{"formula": "tetragonal Ru₆IrAg", "sg": "P4/mmm, no. 123", "case": "neutral missing Ag atom (VAg), 32 atoms per supercell", "xc": "DFT (r2SCAN)", "avg. 1NN radial relaxation around the defect (+ outward, − inward) [Å]": -0.093, "maximum host-atom displacement [Å]": 0.131}
{"formula": "rhombohedral Sr₂AuAl", "sg": "R3m, no. 160", "case": "neutral Al-on-Au antisite (AlAu), 52 atoms per supercell", "xc": "DFT (r2SCAN)", "avg. 1NN radial relaxation around the defect (+ outward, − inward) [Å]": 0.014, "maximum host-atom displacement [Å]": 0.060}
{"formula": "Ta3WSe8", "sg": "Cm", "case": "neutral Se vacancy (site 8 of 8), 36-atom cell", "xc": "r²SCAN+D3(BJ)", "avg. 1NN radial relaxation around the defect (+ outward, − inward) [Å]": 0.356, "maximum host-atom displacement [Å]": 0.864}
{"formula": "orthorhombic SnSi₅C₆", "sg": "Pmm2, no. 25", "case": "neutral missing C atom (VC) (site 1 of 4), 72 atoms per supercell", "xc": "DFT (r2SCAN)", "avg. 1NN radial relaxation around the defect (+ outward, − inward) [Å]": -0.032, "maximum host-atom displacement [Å]": 0.211}
{"formula": "tetragonal Hf₂Pd₉Bi", "sg": "P4/mmm, no. 123", "case": "neutral missing Pd atom (VPd) (site 4 of 4), 24 atoms per supercell", "xc": "DFT (r2SCAN)", "avg. 1NN radial relaxation around the defect (+ outward, − inward) [Å]": -0.020, "maximum host-atom displacement [Å]": 0.152}
{"formula": "orthorhombic ScTaC₂", "sg": "Pmmn, no. 59", "case": "neutral missing C atom (VC) (next to 4 Sc and 2 Ta), 32 atoms per supercell", "xc": "DFT (r2SCAN)", "avg. 1NN radial relaxation around the defect (+ outward, − inward) [Å]": 0.077, "maximum host-atom displacement [Å]": 0.141}
{"formula": "Nb6WAl", "sg": "Pm-3", "case": "neutral Nb-on-W antisite, 32-atom cell", "xc": "DFT (r2SCAN)", "avg. 1NN radial relaxation around the defect (+ outward, − inward) [Å]": 0.027, "maximum host-atom displacement [Å]": 0.028}
{"formula": "monoclinic La₂AuGe", "sg": "P2₁/m, no. 11", "case": "neutral Au-on-Ge antisite (AuGe), 32 atoms per supercell", "xc": "DFT (r2SCAN)", "avg. 1NN radial relaxation around the defect (+ outward, − inward) [Å]": 0.018, "maximum host-atom displacement [Å]": 0.089}
{"formula": "In3Ga4As7", "sg": "P1", "case": "neutral Ga-on-In antisite (site 1 of 3), 28-atom cell", "xc": "DFT (r2SCAN)", "avg. 1NN radial relaxation around the defect (+ outward, − inward) [Å]": -0.136, "maximum host-atom displacement [Å]": 0.141}
{"formula": "rhombohedral NiCu₂Al₂", "sg": "R3m, no. 160", "case": "neutral Cu-on-Al antisite (CuAl) (next to 6 Al and 6 Cu), 35 atoms per supercell", "xc": "DFT (r2SCAN)", "avg. 1NN radial relaxation around the defect (+ outward, − inward) [Å]": -0.014, "maximum host-atom displacement [Å]": 0.037}
{"formula": "orthorhombic lithium indium sulfide", "case": "neutral missing In atom (VIn), 32 atoms per supercell", "xc": "DFT (r2SCAN)", "avg. 1NN radial relaxation around the defect (+ outward, − inward) [Å]": -0.498, "maximum host-atom displacement [Å]": 1.765}
{"formula": "monoclinic Rb₆AlSb₃", "sg": "P2₁/m, no. 11", "case": "neutral missing Sb atom (VSb) (8-fold site), 40 atoms per supercell", "xc": "DFT (r2SCAN)", "avg. 1NN radial relaxation around the defect (+ outward, − inward) [Å]": -0.460, "maximum host-atom displacement [Å]": 0.461}
{"formula": "triclinic SrLaCuTe₃", "sg": "P1̄, no. 2", "case": "neutral Cu-on-La antisite (CuLa), 36 atoms per supercell", "xc": "DFT (r2SCAN)", "avg. 1NN radial relaxation around the defect (+ outward, − inward) [Å]": -0.150, "maximum host-atom displacement [Å]": 0.629}
{"formula": "monoclinic In₂Ga₃As₃Sb₂", "sg": "Cm, no. 8", "case": "neutral Ga-on-In antisite (GaIn), 30 atoms per supercell", "xc": "DFT (r2SCAN)", "avg. 1NN radial relaxation around the defect (+ outward, − inward) [Å]": -0.135, "maximum host-atom displacement [Å]": 0.145}
{"formula": "Ta2W3Mo2", "sg": "C2/m", "case": "neutral Mo-on-Ta antisite, 28-atom cell", "xc": "DFT (r2SCAN)", "remark": "doubtful: the result may have an error that comes from the set-up or the analysis", "avg. 1NN radial relaxation around the defect (+ outward, − inward) [Å]": -0.012}
{"formula": "tetragonal CuInSiSe₄", "sg": "I4̄, no. 82", "case": "neutral missing Si atom (VSi), 35 atoms per supercell", "xc": "DFT (r2SCAN)", "avg. 1NN radial relaxation around the defect (+ outward, − inward) [Å]": -0.486, "maximum host-atom displacement [Å]": 0.805}
{"formula": "trigonal Li₂BaSrSb₂", "sg": "P3̄m1, no. 164", "case": "neutral Sr-on-Ba antisite (SrBa), 24 atoms per supercell", "xc": "DFT (r2SCAN)", "avg. 1NN radial relaxation around the defect (+ outward, − inward) [Å]": -0.051, "maximum host-atom displacement [Å]": 0.072}
{"formula": "rhombohedral Ga₇P₃As₄", "sg": "R3m, no. 160", "case": "neutral missing Ga atom (VGa) (site 5 of 7), 42 atoms per supercell", "xc": "DFT (r2SCAN)", "avg. 1NN radial relaxation around the defect (+ outward, − inward) [Å]": -0.031, "maximum host-atom displacement [Å]": 0.142}
{"formula": "Hf2Se3Te", "sg": "P3m1", "case": "neutral Se vacancy (site 4 of 6), 36-atom cell", "xc": "r²SCAN+D3(BJ)", "avg. 1NN radial relaxation around the defect (+ outward, − inward) [Å]": 0.300, "maximum host-atom displacement [Å]": 0.309}
{"formula": "orthorhombic HfNbTi₂O₈", "sg": "C222, no. 21", "case": "neutral missing O atom (VO) (next to 1 Hf and 2 Ti), 36 atoms per supercell", "xc": "DFT (r2SCAN)", "avg. 1NN radial relaxation around the defect (+ outward, − inward) [Å]": 0.043, "maximum host-atom displacement [Å]": 0.091}
{"formula": "Bi2S3", "sg": "P-1", "case": "neutral S vacancy (2-fold site), 30-atom cell", "xc": "DFT (r2SCAN)", "avg. 1NN radial relaxation around the defect (+ outward, − inward) [Å]": -0.242, "maximum host-atom displacement [Å]": 0.337}
{"formula": "RaAg2SnS4", "sg": "I222", "case": "neutral S vacancy, 32-atom cell", "xc": "DFT (r2SCAN)", "avg. 1NN radial relaxation around the defect (+ outward, − inward) [Å]": -0.396, "maximum host-atom displacement [Å]": 0.508}
{"formula": "CoNbGe2", "sg": "P4/nmm", "case": "neutral Ge-on-Co antisite, 32-atom cell", "xc": "DFT (r2SCAN)", "avg. 1NN radial relaxation around the defect (+ outward, − inward) [Å]": 0.027, "maximum host-atom displacement [Å]": 0.221}
{"formula": "tetragonal Fe₃Pt₄Ni₅", "sg": "P4̄m2, no. 115", "case": "neutral Ni-on-Fe antisite (NiFe) (next to 6 Ni and 6 Pt), 48 atoms per supercell", "xc": "DFT (r2SCAN)", "avg. 1NN radial relaxation around the defect (+ outward, − inward) [Å]": -0.001, "maximum host-atom displacement [Å]": 0.025}